Simulation summary

r2SCAN+rVV10 shifted to the HSE06 gap gives potassium dysprosium neptunium selenide (K2Dy2NpSe6) (C2/m, #12) a refractive index at long wavelengths of 2.25, an electronic permittivity of 5.07, a refractive index at 589 nm of 2.40, a birefringence at long wavelengths of 0.200, a birefringence at 589 nm of 0.279 and an onset of direct absorption at 1 per μm of 2.72 eV. DFT (r2SCAN) gives the Ca-Ni-Pt compound Ca4NiPt (C2/c, #15) a formation energy of -0.4 eV/atom.